NaTlSbCl$_6$ (P312, No. 149), neutral native thallium interstitial, 27-atom simulation cell by r2SCAN-L → density of states within about 0.4 eV of the Fermi energy 0.007 states/eV per atom
ordered RuGe$_{0.125}$Si$_{0.875}$ (P4/mmm, No. 123), antimony-for-silicon substitution (site 5 of 5), with 14.3% antimony by MGGAC → density of states within about 0.4 eV of the Fermi energy 0.251 states/eV per atom
cobalt hafnium silicide (Co$_2$HfSi$_2$) (I4/mmm, No. 139), germanium-for-cobalt substitution, 1 in every 10 substituted by BLYP → density of states within about 0.4 eV of the Fermi energy 0.562 states/eV per atom
hafnium selenide (Hf$_2$Se$_3$) (P$\bar{3}$1c, No. 163) by vdW-DF2 → density of states within about 0.4 eV of the Fermi energy 0.519 states/eV per atom
La$_6$In$_2$Au$_{10}$Ag$_3$Ga$_9$ (C2, No. 5), mid pair by HSE06 hybrid DFT → density of states within about 0.4 eV of the Fermi energy 0.426 states/eV per atom
vanadium molybdenum gallium carbide (VMo$_3$Ga$_2$C$_2$) (P3m1, No. 156), neutral carbon vacancy (next to 6 Mo), 32-atom simulation cell by optB88-vdW → density of states within about 0.4 eV of the Fermi energy 0.582 states/eV per atom
kotulskite (PdTe), zirconium-for-palladium substitution, 1 in every 16 substituted by r2SCAN meta-GGA → density of states within about 0.4 eV of the Fermi energy 0.543 states/eV per atom
silver bismuth selenide (Ag$_3$BiSe$_4$) (I$\bar{4}$2m, No. 121), mercury-for-silver substitution (site 1 of 2), 1 in every 12 substituted by optPBE-vdW → density of states within about 0.4 eV of the Fermi energy 0.560 states/eV per atom
intermetallic YGaAl$_2$ (P4/mmm, No. 123), tin-for-aluminum substitution, 1 in every 16 substituted by TASK → density of states within about 0.4 eV of the Fermi energy 0.293 states/eV per atom
tantalum molybdenum nitride (TaMoN) (P4/nmm, No. 129) by vdW-DF → density of states within about 0.4 eV of the Fermi energy 0.291 states/eV per atom
Ti$_2$MnPt$_2$CuAl$_2$ (P$\bar{4}$m2, No. 115), neutral platinum vacancy (site 2 of 2), 32-atom simulation cell by GGA-PBEsol → density of states within about 0.4 eV of the Fermi energy 0.512 states/eV per atom
rubidium palladium fluoride (RbPd$_2$F$_5$) (Imma, No. 74), neutral fluorine vacancy (site 2 of 2), 32-atom simulation cell by r2SCAN meta-GGA → density of states within about 0.4 eV of the Fermi energy 0.299 states/eV per atom
strontium ruthenium iron oxide (Sr$_4$RuFe$_3$O$_{12}$) (P4/mmm, No. 123) by r2SCAN meta-GGA (remark: doubtful) → density of states within about 0.4 eV of the Fermi energy 0.152 states/eV per atom
barium iridium gallium nitride (Ba$_2$IrGaN) (P4/mmm, No. 123), cesium-for-barium substitution, 1 in every 12 substituted by rMS-RPBEl → density of states within about 0.4 eV of the Fermi energy 0.590 states/eV per atom
intermetallic Co$_3$Ga$_4$ (R$\bar{3}$m, No. 166) by HSE06 hybrid DFT → density of states within about 0.4 eV of the Fermi energy 0.460 states/eV per atom
Nb7S12 (C2/m) by vdW-DF3-opt2 → density of states within about 0.4 eV of the Fermi energy 0.560 states/eV per atom
lanthanum nickel antimonide (La$_4$Ni$_3$Sb$_8$) (P$\bar{4}$m2, No. 115), bismuth-for-antimony substitution (site 3 of 4), with 12.5% bismuth by rev-vdW-DF2 → density of states within about 0.4 eV of the Fermi energy 0.585 states/eV per atom
intermetallic Ti$_2$Al (Pnma, No. 62) by HSEsol → density of states within about 0.4 eV of the Fermi energy 0.528 states/eV per atom
intermetallic CuHf$_2$Bi$_3$ (P$\bar{4}$m2, No. 115), germanium-for-bismuth substitution (8-fold site), 1 in every 12 substituted by HSE06 hybrid DFT → density of states within about 0.4 eV of the Fermi energy 0.425 states/eV per atom
Ca$_8$As$_5$S (I$\bar{4}$, No. 82), aluminum-for-arsenic substitution (site 2 of 2), 1 in every 10 substituted by GGA-PBEsol → density of states within about 0.4 eV of the Fermi energy 0.091 states/eV per atom
intermetallic CaLaPt$_4$Sn$_2$ (P$\bar{6}$m2, No. 187), antimony-for-tin substitution, 1 in every 8 substituted by optB88-vdW → density of states within about 0.4 eV of the Fermi energy 0.500 states/eV per atom
lanthanum iridium gallium arsenide (La$_2$Ir$_4$GaAs$_3$) (P$\bar{4}$m2, No. 115), neutral iridium antisite on the lanthanum site, 30-atom simulation cell by HSE03 → density of states within about 0.4 eV of the Fermi energy 0.405 states/eV per atom
ZrWN2 (P-6m2) by HSE06 hybrid DFT → density of states within about 0.4 eV of the Fermi energy 0.295 states/eV per atom
Mg2La (P63/mmc), neutral Mg vacancy (site 1 of 2), 36-atom cell by GGA-PBEsol → density of states within about 0.4 eV of the Fermi energy 1.070 states/eV per atom